Calculated properties

| Formula | Space group | System | Method | Remark | Result |
|---|---|---|---|---|---|
| Ti2TaMn3 | P4/mmm | - | r²SCAN | - | lattice parameter a 2.999 angstrom; unit-cell edge length c 8.961 angstrom; mass per unit volume 9.098 g/cc; mean NN distance 2.589 angstrom; min. internuclear distance 2.577 angstrom |
| Hf3S3Se2Te | P3m1 | phosphorus at the tellurium position (P_Te), 1 in 4 | r2SCAN+D3(BJ) | - | lattice parameter a 3.697 angstrom; unit-cell edge length c 18.49 angstrom; mean distance between the dopant and its 3 nearest neighbours 2.541 angstrom; change in cell volume per atom -1.188 % |
| Ta2PdS6 | C2/m | vanadium at the tantalum position, 16.7% V | r2SCAN+D3(BJ) | - | lattice parameter a 11.82 angstrom; cell parameter along the b axis 3.243 angstrom; unit-cell edge length c 9.918 angstrom; mean distance between the dopant and its 7 nearest neighbours 2.422 angstrom; change in cell volume per atom -1.533 % |
| TiTaRuCo5 | Pmm2 | - | r²SCAN | - | lattice parameter a 3.622 angstrom; cell parameter along the b axis 3.625 angstrom; unit-cell edge length c 7.247 angstrom |
| Sn5TeSe5 | P-1 | sulfur at the selenium position (S_Se) (site 1 of 3), 1 in 15 | r²SCAN | doubtful: the cells may differ in a second way, such as a distortion that only some of them made, so their differences needn't come from the stated change | lattice parameter a 5.983 angstrom; cell parameter along the b axis 7.251 angstrom; unit-cell edge length c 8.496 angstrom; change in cell volume per atom 1.034 % |
| zinc blende indium antimonide | F-43m | rhodium at the indium position (Rh_In), 1 in 16 | GGA-PBEsol | - | lattice parameter a 6.472 angstrom; mean distance between the dopant and its 4 nearest neighbours 2.531 angstrom; change in cell volume per atom -2.416 % |
| Ga7AsSb6 | Imm2 | tellurium at the antimony position (Te_Sb) (site 3 of 3), 1 in 12 | r²SCAN | - | lattice parameter a 4.317 angstrom; cell parameter along the b axis 30.21 angstrom; unit-cell edge length c 6.083 angstrom; mean distance between the dopant and its 4 nearest neighbours 2.751 angstrom; change in cell volume per atom 1.569 % |
| Hf3ZrN4 | P-6m2 | carbon at the nitrogen position (C_N) (next to 6 Hf), 1 in 16 | r²SCAN | - | lattice parameter a 3.153 angstrom; unit-cell edge length c 10.88 angstrom; mean distance between the dopant and its 6 nearest neighbours 2.258 angstrom; change in cell volume per atom 0.514 % |